Simulation summary

| Formula | Symmetry | Functional | Remark | Conduction-band effective mass [m0] |
|---|---|---|---|---|
| ScGeNO₂ | Imma, No. 74 | BLYP | - | 0.98 |
| SrLa₂PbO₆ | R-3, No. 148 | GGA-PBEsol | - | 0.60 |
| Na₄CaSb₂ | R-3m, No. 166 | GGA-PBEsol | - | 0.09 |
| K2Mg3SiP4 | C222 | GGA-PBEsol | - | 0.47 |
| ZnAlPS | R3m, No. 160 | r²SCAN | doubtful | 0.37 |
| Na₂SnGeCl₆ | R3, No. 146 | mBEEF | - | 1.26 |
| La₂SeF₂Cl₂ | R-3m, No. 166 | r²SCAN+D3(BJ) | - | 0.94 |
| TlMgYCl₆ | P312, No. 149 | GGA-PBEsol | doubtful | 1.36 |
| Cs2CaThSe4 | P2/m | TASK | - | 0.98 |
| MgAl2Se4 | P-42m | r²SCAN+D3(BJ)-ATM | - | 0.24 |
| In₄BiSb₃S₄ | P1, No. 1 | r²SCAN+D3(BJ) | - | 0.19 |
| Sb₂S₂Se | R-3m, No. 166 | r²SCAN+D3(BJ) | - | 0.20 |